Relaxed structures from a DFT study of As on N's site at the perfect screw dislocation in BN (F-43m)

They can include metastable forms and reference structures, such as a clean host or a free molecule. Learned potentials proposed many of the starting structures, and made any amorphous part.

The defect in the dipole's cell (AsB288N287, charge -1, net moment 1 μB), relaxed in r2SCAN:
576
Lattice="13.5706 -12.5353 1.2763 13.1723 12.5353 -1.2763 0 0 10.2107" pbc="T T T"
N 7.886 5.987 -0.607
B 9.379 6.492 -0.48
N 9.382 8.031 -0.458
N 10.879 3.882 -0.354
N 16.782 6.031 -0.356
B 18.261 6.561 -0.431
N 15.313 3.929 -0.274
B 12.355 4.415 -0.311
B 16.784 4.467 -0.328
N 12.35 5.976 -0.335
B 13.822 6.516 -0.31
N 13.817 8.079 -0.284
B 10.859 8.561 -0.341
B 15.285 8.62 -0.277
N 10.862 10.105 -0.257
N 13.868 1.82 -0.159
B 15.325 2.362 -0.194
N 15.268 10.187 -0.198
B 12.308 10.665 -0.171
B 9.505 0.196 0.009
B 25.097 0.208 0.011
B 2.744 0.285 0.023
B 13.911 0.252 -0.021
N 8.151 -0.381 0.246
B 7.047 0.391 0.243
N 2.716 1.852 0.166
B 4.162 2.4 0.25
N 11.044 -2.396 0.251
B 21.875 2.428 0.297
N 4.162 3.953 0.338
N 19.918 -2.374 0.439
N 9.572 -4.474 0.456
B 19.935 -3.917 0.498
B 8.082 -1.853 0.482
N 7.13 1.867 0.505
N 21.981 3.963 0.491
B 5.639 4.477 0.455
B 7.131 6.532 0.599
B 6.572 -3.89 0.768
N 6.57 -2.328 0.817
B 21.418 -1.918 0.754
N 20.426 1.873 0.77
B 8.649 2.332 0.791
N 8.642 3.891 0.763
B 19.001 4.486 0.82
N 10.126 5.962 0.845
N 19.006 6.041 0.799
N 5.085 -4.412 0.867
N 17.524 3.955 0.936
B 10.131 4.407 0.865
B 11.606 6.491 0.921
B 16.04 6.543 0.943
N 11.606 8.044 0.95
N 21.479 -0.506 0.983
B 17.523 2.39 1.023
N 13.102 3.901 0.998
B 14.572 4.44 0.993
N 14.566 6.005 0.966
N 16.033 8.108 0.966
B 13.071 8.59 1.004
B 3.551 -1.806 1.084
N 11.659 1.796 1.078
N 16.067 1.848 1.105
B 13.118 2.336 1.078
N 13.061 10.153 1.084
B 14.512 10.702 1.122
N 25.859 -0.301 1.243
B 22.862 -0.067 1.201
B 16.101 0.278 1.246
B 20.403 0.351 1.247
N 10.287 -0.318 1.341
N 14.658 -0.265 1.293
N 3.499 -0.233 1.254
N 19.007 -0.24 1.272
B 11.715 0.224 1.263
B 0.552 0.252 1.293
B 4.922 0.326 1.332
B 14.702 -1.831 1.426
N 11.915 -10.733 1.455
B 13.351 -10.197 1.459
B 13.264 -3.934 1.548
N 13.247 -2.373 1.466
N 17.671 -2.339 1.538
B 10.296 -1.875 1.525
N 4.909 1.881 1.524
N 13.315 -8.621 1.554
B 14.776 -8.086 1.559
N 14.767 -6.524 1.586
B 11.8 -6.025 1.635
B 16.237 -5.989 1.608
N 11.794 -4.468 1.604
N 16.226 -4.431 1.583
B 17.701 -3.9 1.621
B 19.136 -1.8 1.552
B 10.327 -8.109 1.692
N 10.319 -6.548 1.712
N 8.834 -2.412 1.703
As 22.749 1.731 1.684
B 6.367 2.413 1.706
N 19.211 -6.511 1.753
B 8.826 -3.943 1.777
N 6.389 3.946 1.781
N 20.701 -4.457 1.866
B 21.236 4.465 1.898
N 7.887 5.989 1.946
B 7.322 -5.984 1.954
N 7.326 -4.43 1.962
B 7.886 4.439 1.95
B 22.206 -3.968 2.055
N 22.222 -2.462 2.128
B 19.729 2.432 2.129
N 19.744 3.973 2.055
B 9.38 6.492 2.076
B 18.262 6.561 2.124
N 9.385 8.03 2.101
B 4.336 -3.894 2.202
B 5.786 -1.789 2.25
N 9.427 1.778 2.227
N 10.88 3.882 2.2
B 12.356 4.415 2.242
B 16.786 4.468 2.225
N 12.351 5.975 2.219
N 16.783 6.031 2.197
B 13.823 6.515 2.244
B 10.863 8.556 2.222
N 4.318 -2.322 2.282
B 23.69 -1.932 2.32
N 18.264 1.877 2.3
B 10.896 2.315 2.279
N 15.315 3.929 2.279
N 13.818 8.078 2.27
B 15.285 8.62 2.276
N 10.87 10.096 2.315
N 13.87 1.821 2.395
B 15.327 2.363 2.36
N 15.269 10.187 2.355
B 12.312 10.663 2.39
N 23.704 -0.414 2.501
N 1.306 -0.265 2.531
N 5.697 -0.201 2.533
B 13.911 0.252 2.533
B 18.272 0.299 2.487
N 12.47 -0.291 2.581
N 16.839 -0.239 2.567
B 9.505 0.197 2.562
B 25.102 0.195 2.567
B 2.744 0.285 2.577
N 14.094 -10.712 2.709
B 15.538 -10.167 2.744
N 15.455 -2.349 2.746
B 12.499 -1.855 2.72
B 16.912 -1.808 2.735
N 2.716 1.853 2.722
B 11.301 -10.148 2.823
N 15.523 -8.601 2.826
N 14.013 -4.445 2.836
B 15.48 -3.91 2.827
N 11.044 -2.396 2.805
N 8.151 -0.381 2.798
B 7.048 0.391 2.796
B 4.163 2.401 2.803
N 11.123 -8.595 2.912
B 12.573 -8.081 2.87
B 16.988 -8.062 2.879
N 12.559 -6.528 2.89
N 16.985 -6.505 2.907
B 14.024 -6.003 2.863
B 11.049 -3.95 2.893
N 4.163 3.955 2.892
B 9.57 -6.023 3.037
B 18.465 -5.977 2.981
N 9.572 -4.475 3.01
N 18.459 -4.42 2.957
N 19.944 -2.335 2.993
B 8.082 -1.853 3.035
B 5.64 4.48 3.008
B 19.95 -3.893 3.051
N 7.13 1.867 3.057
N 21.981 3.966 3.128
N 8.075 -6.517 3.166
B 21.889 2.42 3.241
B 7.134 6.538 3.151
B 6.572 -3.89 3.321
B 21.466 -1.842 3.322
B 8.65 2.332 3.344
N 8.642 3.891 3.315
N 5.086 -4.412 3.42
N 6.57 -2.328 3.369
B 20.412 0.413 3.366
N 20.439 1.939 3.402
B 10.132 4.407 3.418
B 19.003 4.488 3.382
N 10.127 5.962 3.399
N 19.007 6.043 3.356
N 17.526 3.956 3.491
B 14.573 4.44 3.545
N 14.567 6.004 3.519
B 11.607 6.49 3.476
B 16.04 6.543 3.496
N 11.608 8.042 3.507
N 16.034 8.108 3.519
B 3.552 -1.806 3.637
N 21.537 -0.381 3.597
N 11.659 1.796 3.631
B 13.119 2.336 3.631
B 17.529 2.393 3.575
N 13.103 3.901 3.55
B 13.073 8.589 3.559
N 13.064 10.152 3.641
N 16.071 1.85 3.659
B 14.514 10.701 3.676
N 25.861 -0.303 3.806
N 3.5 -0.233 3.807
N 19.049 -0.203 3.808
B 11.715 0.224 3.817
B 16.104 0.281 3.8
N 10.288 -0.317 3.894
N 14.661 -0.264 3.85
B 0.553 0.25 3.852
B 22.855 0.174 3.868
B 4.923 0.326 3.885
N 13.248 -2.371 4.02
B 14.704 -1.83 3.981
N 11.935 -10.737 4.059
B 13.357 -10.198 4.051
N 13.317 -8.62 4.115
B 14.778 -8.085 4.116
N 14.769 -6.521 4.14
N 16.232 -4.425 4.136
B 13.265 -3.932 4.101
N 17.685 -2.325 4.088
B 10.296 -1.875 4.079
B 19.155 -1.77 4.095
N 4.91 1.882 4.077
B 11.802 -6.023 4.189
B 16.241 -5.986 4.161
N 11.795 -4.467 4.159
B 17.71 -3.891 4.173
B 10.325 -8.102 4.262
N 10.321 -6.546 4.269
N 19.214 -6.507 4.306
B 8.826 -3.942 4.33
N 8.835 -2.412 4.256
N 22.77 1.813 4.274
B 6.367 2.414 4.259
N 6.39 3.947 4.333
N 20.707 -4.445 4.418
B 7.323 -5.982 4.513
N 7.326 -4.429 4.515
B 7.887 4.44 4.502
B 21.242 4.482 4.459
N 7.887 5.992 4.498
B 22.207 -3.952 4.602
N 19.743 3.974 4.623
B 9.379 6.497 4.625
N 9.382 8.042 4.649
N 22.221 -2.425 4.675
B 19.721 2.42 4.691
B 18.262 6.562 4.679
B 4.336 -3.894 4.755
N 4.318 -2.323 4.835
B 5.786 -1.789 4.803
N 9.427 1.778 4.779
B 10.896 2.314 4.832
N 10.88 3.881 4.752
N 15.315 3.929 4.832
B 12.356 4.414 4.795
B 16.786 4.468 4.779
N 12.351 5.974 4.772
N 16.783 6.031 4.751
B 13.824 6.515 4.796
N 13.819 8.078 4.823
B 10.859 8.569 4.766
B 15.286 8.619 4.829
B 23.678 -1.894 4.857
N 13.87 1.821 4.948
N 18.264 1.882 4.863
B 15.328 2.363 4.913
N 10.859 10.124 4.854
N 15.27 10.186 4.908
B 12.309 10.672 4.937
B 18.302 0.322 5.023
N 1.308 -0.266 5.086
N 12.471 -0.29 5.135
N 23.677 -0.327 5.053
N 5.697 -0.201 5.085
N 16.864 -0.235 5.12
B 9.505 0.197 5.114
B 25.095 0.219 5.121
B 2.745 0.284 5.131
B 13.912 0.253 5.086
N 14.102 -10.712 5.277
B 15.542 -10.167 5.304
N 15.461 -2.347 5.299
B 12.5 -1.855 5.274
B 16.923 -1.803 5.287
B 7.048 0.392 5.348
N 2.718 1.853 5.277
B 11.088 -10.206 5.414
N 15.525 -8.601 5.382
B 12.557 -8.109 5.421
B 16.989 -8.061 5.433
N 12.547 -6.545 5.443
B 14.02 -6.01 5.416
N 14.012 -4.448 5.388
B 11.049 -3.949 5.447
B 15.483 -3.91 5.379
N 11.045 -2.395 5.358
N 8.151 -0.381 5.351
B 4.164 2.401 5.357
N 4.164 3.955 5.445
N 11.079 -8.637 5.471
N 16.986 -6.504 5.46
B 18.467 -5.976 5.533
N 18.462 -4.417 5.51
B 9.569 -6.019 5.594
N 9.572 -4.473 5.565
B 19.951 -3.893 5.605
N 19.951 -2.336 5.556
B 8.082 -1.853 5.588
N 7.131 1.867 5.609
B 22.023 2.335 5.622
N 22.002 3.917 5.643
B 5.64 4.479 5.561
N 8.072 -6.506 5.732
B 7.134 6.536 5.703
B 6.572 -3.889 5.876
N 6.57 -2.327 5.922
B 21.459 -1.855 5.883
N 20.492 1.875 5.898
B 8.65 2.332 5.896
N 8.642 3.891 5.867
B 19.004 4.486 5.932
N 10.126 5.963 5.948
N 19.005 6.043 5.911
N 5.086 -4.411 5.974
N 17.524 3.956 6.045
B 10.131 4.408 5.969
B 11.606 6.492 6.025
B 16.039 6.543 6.049
N 21.526 -0.382 6.126
B 20.419 0.393 6.119
B 17.526 2.393 6.13
N 13.102 3.901 6.103
B 14.571 4.44 6.098
N 14.566 6.004 6.072
N 11.605 8.047 6.052
N 16.034 8.108 6.072
B 13.072 8.591 6.109
B 3.553 -1.806 6.19
N 11.658 1.796 6.183
N 16.071 1.849 6.212
B 13.118 2.336 6.183
N 13.061 10.155 6.189
B 14.514 10.702 6.226
N 10.288 -0.317 6.447
N 14.666 -0.264 6.401
N 25.855 -0.295 6.354
N 3.501 -0.234 6.359
N 19.068 -0.208 6.385
B 11.715 0.224 6.369
B 22.876 0.19 6.381
B 0.549 0.252 6.401
B 4.924 0.326 6.438
B 16.112 0.282 6.351
B 14.707 -1.83 6.533
N 11.868 -10.735 6.594
B 13.325 -10.195 6.587
N 13.249 -2.372 6.572
N 17.689 -2.327 6.644
B 10.296 -1.875 6.631
N 4.911 1.881 6.629
N 13.305 -8.627 6.665
B 14.773 -8.088 6.667
N 14.765 -6.525 6.692
B 11.798 -6.03 6.741
B 16.239 -5.988 6.714
N 11.794 -4.47 6.711
N 16.231 -4.427 6.689
B 13.264 -3.935 6.654
B 17.71 -3.894 6.726
B 19.162 -1.79 6.668
N 22.796 1.787 6.736
B 10.32 -8.114 6.808
N 10.318 -6.553 6.821
N 8.834 -2.411 6.809
B 6.368 2.413 6.811
N 19.214 -6.508 6.858
B 8.825 -3.941 6.884
N 6.39 3.946 6.885
N 20.706 -4.448 6.971
B 21.25 4.451 6.989
N 7.887 5.988 7.049
B 7.323 -5.981 7.065
N 7.325 -4.427 7.071
B 7.886 4.438 7.054
B 22.204 -3.954 7.154
N 22.214 -2.425 7.224
B 19.736 2.407 7.23
N 19.751 3.954 7.162
B 9.379 6.493 7.175
B 18.26 6.562 7.229
N 9.382 8.033 7.196
B 4.336 -3.893 7.308
N 9.427 1.778 7.332
N 10.879 3.882 7.304
B 12.355 4.415 7.347
B 16.783 4.468 7.33
N 12.35 5.976 7.323
N 16.781 6.031 7.303
B 13.823 6.516 7.348
B 10.858 8.563 7.313
N 4.318 -2.322 7.388
B 23.673 -1.89 7.404
B 5.786 -1.788 7.356
N 18.269 1.877 7.408
B 10.895 2.315 7.384
N 15.312 3.929 7.384
N 13.818 8.079 7.374
B 15.285 8.62 7.381
N 10.859 10.111 7.395
N 13.868 1.82 7.499
B 15.324 2.362 7.464
N 15.269 10.187 7.459
B 12.309 10.669 7.486
N 1.306 -0.265 7.635
N 23.667 -0.328 7.592
N 5.697 -0.201 7.638
B 13.913 0.252 7.637
B 18.297 0.317 7.595
N 12.47 -0.291 7.686
N 16.864 -0.238 7.673
B 9.505 0.197 7.667
B 25.091 0.22 7.671
B 2.745 0.284 7.681
N 14.081 -10.712 7.817
B 12.499 -1.856 7.825
B 16.922 -1.808 7.842
N 2.716 1.852 7.824
B 11.094 -10.217 7.946
B 15.534 -10.167 7.85
N 15.519 -8.603 7.932
N 14.01 -4.45 7.94
B 15.481 -3.913 7.931
N 11.044 -2.397 7.91
N 15.46 -2.349 7.851
N 8.151 -0.381 7.904
B 7.048 0.392 7.901
B 4.163 2.4 7.907
N 11.078 -8.643 8.02
B 12.551 -8.113 7.973
B 16.987 -8.063 7.984
N 12.544 -6.548 7.995
N 16.984 -6.507 8.012
B 14.018 -6.013 7.968
B 11.048 -3.952 7.998
N 4.162 3.953 7.996
B 9.568 -6.026 8.143
B 18.464 -5.98 8.086
N 9.571 -4.476 8.116
N 18.459 -4.423 8.063
N 19.944 -2.344 8.109
B 8.082 -1.852 8.141
B 22.024 2.328 8.115
B 5.639 4.476 8.113
B 19.948 -3.902 8.16
N 7.131 1.867 8.162
N 22.006 3.908 8.173
N 8.076 -6.523 8.271
B 7.131 6.529 8.256
B 6.571 -3.887 8.426
B 21.456 -1.868 8.443
N 20.491 1.86 8.432
B 8.649 2.332 8.449
N 8.642 3.891 8.42
N 5.084 -4.41 8.526
N 6.569 -2.326 8.475
B 10.131 4.408 8.522
B 19 4.48 8.479
N 10.125 5.962 8.501
N 19.005 6.039 8.457
N 17.521 3.954 8.593
N 14.565 6.005 8.624
B 11.605 6.492 8.577
B 16.039 6.543 8.601
N 11.605 8.046 8.603
N 16.033 8.109 8.625
B 3.552 -1.806 8.742
N 21.521 -0.396 8.687
B 20.416 0.382 8.708
N 11.658 1.796 8.735
B 13.117 2.336 8.735
B 17.518 2.39 8.679
N 13.101 3.901 8.655
B 14.571 4.441 8.65
B 13.071 8.59 8.66
N 13.061 10.154 8.739
N 16.065 1.848 8.759
B 14.513 10.702 8.778
N 25.855 -0.297 8.902
N 3.5 -0.233 8.911
N 19.063 -0.216 8.947
B 11.715 0.224 8.921
B 22.87 0.177 8.92
B 0.552 0.251 8.95
B 16.107 0.279 8.905
N 10.287 -0.318 8.999
N 14.662 -0.265 8.951
B 4.923 0.326 8.99
N 11.868 -10.738 9.137
B 13.324 -10.197 9.133
N 13.247 -2.374 9.124
B 14.704 -1.832 9.084
N 13.303 -8.628 9.215
B 14.771 -8.09 9.219
N 14.763 -6.527 9.244
N 16.228 -4.43 9.241
B 13.263 -3.936 9.206
N 17.681 -2.332 9.196
B 10.296 -1.876 9.183
B 19.156 -1.803 9.228
N 22.799 1.782 9.22
N 4.909 1.881 9.181
B 11.797 -6.031 9.293
B 16.237 -5.991 9.266
N 11.793 -4.471 9.263
B 17.705 -3.899 9.279
B 10.321 -8.118 9.354
N 10.317 -6.555 9.372
N 19.211 -6.513 9.41
B 8.825 -3.942 9.434
N 8.834 -2.412 9.361
B 6.367 2.413 9.364
N 6.389 3.945 9.438
N 20.7 -4.461 9.521
B 21.232 4.483 9.528
B 7.32 -5.981 9.607
N 7.324 -4.428 9.617
B 7.886 4.438 9.608
B 22.203 -3.972 9.702
N 19.739 3.959 9.707
N 22.209 -2.459 9.763
B 19.697 2.399 9.787
B 4.335 -3.893 9.86
N 4.318 -2.322 9.94
B 23.678 -1.921 9.94
B 5.786 -1.788 9.908
N 9.427 1.778 9.885
B 10.895 2.315 9.937
N 18.245 1.873 9.951
N 23.675 -0.383 10.115
N 1.306 -0.265 10.186
N 12.469 -0.291 10.238
N 5.697 -0.201 10.191
N 16.85 -0.242 10.222
B 18.291 0.3 10.158
N 14.095 -10.712 10.36
B 15.539 -10.168 10.397
N 15.454 -2.351 10.403
B 12.499 -1.856 10.377
B 16.913 -1.811 10.394
B 11.098 -10.216 10.487
N 15.522 -8.603 10.482
B 12.554 -8.112 10.526
B 16.986 -8.065 10.536
N 12.544 -6.547 10.548
B 14.018 -6.012 10.521
N 14.009 -4.451 10.493
B 15.478 -3.914 10.484
N 11.077 -8.643 10.571
N 16.982 -6.51 10.564
B 18.46 -5.985 10.638
N 18.451 -4.433 10.615
B 11.048 -3.951 10.55
B 9.569 -6.022 10.692
N 8.069 -6.508 10.812
